Simulation summary

At the HSE06 on r2SCAN geometries level, a Zn atom (bonded to 4 O; 3.58 Å from the defect) at an O vacancy (charge +2; the missing O was bonded to 1 In, 1 Ga and 1 Zn; nearest metals Zn at 1.7 Å, In at 2.1 Å, Ga at 2.9 Å, Zn at 3.2 Å and Zn at 3.5 Å) in InGaZnO4 quenched into the amorphous state at 270 K ps⁻¹ (remark: such values missed their lab check; a learned potential made the glass; includes a lasting rearrangement of the glass) shows a quadrupole coupling C_Q of ⁶⁷Zn of -19.7 MHz.